Within MS2, ScGa2Al2N5 (R3m) is found to have a formation energy per atom of -1.11 eV/atom.
Within LDA, Au4Cu2Pd3Sn3 (P3m1) (remark: doubtful: it includes the strain energy of another functional's geometry) is found to have a formation energy per atom of 0.10 eV/atom.
HfNb3Si2C6 (P3m1) was studied in r²SCAN, where its formation energy per atom equals -0.14 eV/atom.
Ba2ZrPbO6 (P4/mmm) was studied in PBEsol, where its formation energy per atom equals -2.60 eV/atom.